First-principles data

[dielectric-dependent r2SCAN hybrid on r2SCAN geometries] zinc telluride in F-43m, substitutional Na on the Zn site at a perfect screw dislocation, Burgers vector 1/2⟨110⟩, line along ⟨110⟩, lowest-energy core found, one defect per 17.3 Å of dislocation line (remark: the same calculation in r2SCAN missed its lab check in Si): dislocation binding energy of the defect with charge -1, positive if attractive = 0.83 eV
[r2SCAN] indium phosphide in F-43m, P vacancy at the P-core 30° Shockley partial, Burgers vector 1/6⟨112⟩, line along ⟨110⟩, glide plane (111), core structure: glide set, with its core atoms paired along the line, one defect per 16.7 Å of line (remark: this method missed its lab check in Si): dislocation binding energy of the defect with charge 0, positive if attractive = 1.10 eV